Calculated properties

ordered NbW0.5Mo0.5C2 (P3m1, no. 156)
functional: PET-OMat-S (machine-learned potential)
remark: without LO-TO splitting
highest phonon wavenumber at q = 0 (without LO–TO splitting): 722 cm-1

Sc4Cu2ZnAl (R-3m, no. 166)
functional: PET-MAD-S 1.6 (machine-learned potential)
remark: without LO-TO splitting
highest phonon wavenumber at q = 0 (without LO–TO splitting): 307 cm-1

Pt2Pd8Sn (C2/m, no. 12)
functional: GGA-PBEsol
remark: without LO-TO splitting
highest phonon wavenumber at q = 0 (without LO–TO splitting): 209 cm-1

YSc4Ir5 (P4/mmm)
functional: GGA-PBEsol
remark: without LO-TO splitting
highest phonon wavenumber at q = 0 (without LO–TO splitting): 335 cm-1

TiBiSe2 (P-6m2, no. 187)
functional: SevenNet-l3i5 (machine-learned potential)
remark: without LO-TO splitting
highest phonon wavenumber at q = 0 (without LO–TO splitting): 309 cm-1

CsClF (I4/mmm, no. 139)
functional: PET-MAD-S 1.6+D3(BJ) (machine-learned potential)
remark: without LO-TO splitting
highest phonon wavenumber at q = 0 (without LO–TO splitting): 430 cm-1

Ca3Pt2Au (Cmmm)
functional: MACE-MPA-0 (machine-learned potential)
remark: without LO-TO splitting
highest phonon wavenumber at q = 0 (without LO–TO splitting): 192 cm-1

SrLa4Se5 (I4/mmm, no. 139)
functional: GGA-PBEsol
remark: without LO-TO splitting
highest phonon wavenumber at q = 0 (without LO–TO splitting): 185 cm-1

SrScSb (P4/nmm, no. 129)
functional: GGA-PBEsol
remark: without LO-TO splitting
highest phonon wavenumber at q = 0 (without LO–TO splitting): 228 cm-1

Co2Pt3 (I4/mmm, no. 139)
functional: MACE-MPA-0 (machine-learned potential)
remark: without LO-TO splitting
highest phonon wavenumber at q = 0 (without LO–TO splitting): 224 cm-1

Ta6Al7 (R-3m, no. 166)
functional: GGA-PBEsol
remark: without LO-TO splitting
highest phonon wavenumber at q = 0 (without LO–TO splitting): 531 cm-1

AuAlS2 (R-3m, no. 166)
functional: PET-OMat-S+D3(BJ) (machine-learned potential)
remark: without LO-TO splitting
highest phonon wavenumber at q = 0 (without LO–TO splitting): 473 cm-1

Fe2CoPt3 (P2/m, no. 10)
functional: SevenNet-0 (machine-learned potential)
remark: without LO-TO splitting
highest phonon wavenumber at q = 0 (without LO–TO splitting): 186 cm-1

Cs2N3Br (P4/mbm, no. 127)
functional: GGA-PBEsol
remark: without LO-TO splitting
highest phonon wavenumber at q = 0 (without LO–TO splitting): 2090 cm-1

AgBO2 (C2/c, no. 15)
functional: MACE-MPA-0 (machine-learned potential)
remark: without LO-TO splitting
highest phonon wavenumber at q = 0 (without LO–TO splitting): 1055 cm-1

Ni2SnSb (P-6m2, no. 187)
functional: GGA-PBEsol
remark: without LO-TO splitting
highest phonon wavenumber at q = 0 (without LO–TO splitting): 274 cm-1